First-principles data

* gaseous GaCpMe2, name: (cyclopentadienyl)dimethylgallium: G0W0@ωB97X-D3(BJ)//ωB97X-D3(BJ) (remark: not checked against measurements) IE of occupied level 14, numbered from the top with degenerate levels merged 26.6 eV
* gaseous InMe2(CH2Ph), name: (benzyl)dimethylindium: G0W0@ωB97X-D3(BJ)//ωB97X-D3(BJ) (remark: not checked against measurements) IE of occupied level 14, numbered from the top with degenerate levels merged 19.5 eV, IE of occupied level 15, numbered from the top with degenerate levels merged 21.3 eV, IE of occupied level 16, numbered from the top with degenerate levels merged 23.3 eV, IE of occupied level 17, numbered from the top with degenerate levels merged 23.7 eV, IE of occupied level 18, numbered from the top with degenerate levels merged 24.1 eV, IE of occupied level 19, numbered from the top with degenerate levels merged 26.2 eV
* gaseous InMe2(CH2SiMe3), name: dimethyl(trimethylsilylmethyl)indium: G0W0@ωB97X-D3(BJ)//ωB97X-D3(BJ) (remark: not checked against measurements) IE of occupied level 14, numbered from the top with degenerate levels merged 23.1 eV, IE of occupied level 15, numbered from the top with degenerate levels merged 23.6 eV, IE of occupied level 16, numbered from the top with degenerate levels merged 23.6 eV, IE of occupied level 17, numbered from the top with degenerate levels merged 23.7 eV
* gaseous Mg(OH)(acac), name: (acetylacetonato)(hydroxo)magnesium: G0W0@ωB97X-D3(BJ)//ωB97X-D3(BJ) (remark: not checked against measurements) IE of occupied level 14, numbered from the top with degenerate levels merged 16.5 eV, IE of occupied level 15, numbered from the top with degenerate levels merged 16.8 eV, IE of occupied level 16, numbered from the top with degenerate levels merged 18.1 eV, IE of occupied level 17, numbered from the top with degenerate levels merged 19.6 eV, IE of occupied level 18, numbered from the top with degenerate levels merged 22.9 eV, IE of occupied level 19, numbered from the top with degenerate levels merged 24.2 eV
* gaseous Si(iPr)Cl3, name: trichloro(isopropyl)silane: G0W0@ωB97X-D3(BJ)//ωB97X-D3(BJ) (remark: not checked against measurements) IE of occupied level 14, numbered from the top with degenerate levels merged 20.1 eV, IE of occupied level 15, numbered from the top with degenerate levels merged 22.8 eV, IE of occupied level 16, numbered from the top with degenerate levels merged 25.2 eV, IE of occupied level 17, numbered from the top with degenerate levels merged 25.3 eV, IE of occupied level 18, numbered from the top with degenerate levels merged 26.4 eV
* gaseous TeH(hmds), name: (bis(trimethylsilyl)amido)hydridotellurium: G0W0@ωB97X-D3(BJ)//ωB97X-D3(BJ) (remark: not checked against measurements) IE of occupied level 14, numbered from the top with degenerate levels merged 16.4 eV, IE of occupied level 15, numbered from the top with degenerate levels merged 19.3 eV, IE of occupied level 16, numbered from the top with degenerate levels merged 21.9 eV, IE of occupied level 17, numbered from the top with degenerate levels merged 22.7 eV, IE of occupied level 18, numbered from the top with degenerate levels merged 25.3 eV
* gaseous Al(NEtMe)3, name: tris(ethylmethylamido)aluminium: G0W0@ωB97X-D3(BJ)//ωB97X-D3(BJ) (remark: not checked against measurements) IE of occupied level 14, numbered from the top with degenerate levels merged 16.7 eV, IE of occupied level 15, numbered from the top with degenerate levels merged 19.2 eV, IE of occupied level 16, numbered from the top with degenerate levels merged 21.5 eV, IE of occupied level 17, numbered from the top with degenerate levels merged 23.6 eV, IE of occupied level 18, numbered from the top with degenerate levels merged 27.1 eV